DFT results

HSE predicts that Ge on Al's site next to Ti on Al's site in wurtzite AlN (space group P63mc) (charge +1, spin 1/2, about Cs symmetry, nucleus: Al with 4 N at 1.85 to 1.94 Å, 3.19 Å from the atom with the most spin, mean of 2 alike) (remark: the isotropic part lacks core polarization) has a smallest-magnitude principal value of the ²⁷Al hyperfine tensor of 3.54 MHz, an intermediate-magnitude principal component of A(²⁷Al) of 4.59 MHz and a principal ²⁷Al hyperfine coupling of largest magnitude of 5.85 MHz.